At the SevenNet-l3i5 (machine-learned potential) level, PdNiTe$_{4}$ (space group C2/m, No. 12) shows a lowest optical phonon at the zone centre (negative if imaginary) of 45.49 cm⁻¹.